First-principles data

According to r2SCAN+rVV10, a surface O atom (bonded to H and 2 Al; donating an H bond to O; 2.5 Å below the adsorbate-free surface's top heavy atom) beside intact adsorbed AlCl3 on a-Al₂O₃ functionalized with OH at 7.2 groups/nm² (surface coverage 0.90 nm⁻²) (remark: one small patch, and a learned potential made the glass; the surface is metastable, as it has a lower form; a bond of the surface opens) has an internuclear distance of the oxygen-hydrogen bond of 1.00 Å, a smallest bonded O–Al distance of 1.78 Å, an O-Al bond length (max) of 1.80 Å and a hydrogen-bond distance from the donated H to the O acceptor of 1.70 Å.
According to r2SCAN+rVV10, a surface O atom (bonded to H and Si, and to Sn of the adsorbate; 0.3 Å below the adsorbate-free surface's top heavy atom; one of 2 alike) beside intact adsorbed SnF4 on hydroxylated α-cristobalite SiO₂(101) (single silanols, 4.9 OH/nm²) (surface coverage 0.61 nm⁻²) has an internuclear distance of the oxygen-hydrogen bond of 0.97 Å, an internuclear distance of the oxygen-silicon bond of 1.68 Å and a length of the O-Sn bond to the adsorbed species of 2.29 Å.